{"formula": "monoclinic HfO2", "sg": "P21/c, No. 14", "case": "molybdenum interstitial, net spin 2 μB at charge +2 and 1 μB at charge +1, in a metastable form at charge +1", "xc": "r2SCAN meta-GGA", "remark": "the host also self-traps holes; such values missed their lab check", "emission width at 0 K (hole capture at charge +1) [eV]": 0.48}